compound & symmetry & case & functional & substitution energy [eV] \\
\hline
NbN & No. 189 & Ta_Nb (3-fold site), 1 in 18 & DFT (PBEsol) & -0.01 \\